First-principles data

Calculations on MAX-phase GaNb<sub>2</sub>C (+2.4% biaxial strain in the (10-10) plane, other dimensions held) with GAM yield a mean density of states in a window of roughly ±0.2 eV centred on E<sub>F</sub> of 0.427 states/eV per atom, an E(ε) − E(0) of 20.00 meV atom⁻¹ and an average in-plane stress (tensile positive) of 9.236 GPa.
With HISS, we obtain for Ag<sub>3</sub>LiPd<sub>2</sub>Y<sub>6</sub> (I4mm) a mean density of states in a window of roughly ±0.4 eV centred on E<sub>F</sub> of 0.571 states/eV per atom.